| Compound | System | Method | Remark | E_f/atom, referenced to the bulk metal [eV] | Mean adsorption energy per atom relative to free atoms (positive = exothermic) [eV] | Reaction energy for dissociation into adsorbed fragments of 4 and 2 atoms [eV] | Reaction energy for dissociation into adsorbed fragments of 3 and 3 atoms [eV] |
|---|---|---|---|---|---|---|---|
| a 6-atom Ag cluster on bare Si(100), with buckled dimers (p(2×2)) | lowest form found, unreacted with the surface | rev-vdW-DF2 | the same calculation in r2SCAN+rVV10 missed its lab check | 0.14 | 2.62 | 0.42 | 0.90 |